DFT results

RbLuHfO4 (P2/m, no. 10); r2SCAN meta-GGA; formation energy -3.31 eV/atom
Li2TbGa (Fm-3m, no. 225); DFT (PBEsol); volume 17.4 Å³/atom
RbHgAuSe2 (Pccm, no. 49); HSE06 hybrid DFT; calculated least direct gap 2.65 eV
tetragonal titanium beryllide; r2SCAN meta-GGA; magnetic moment 0.00 μB/atom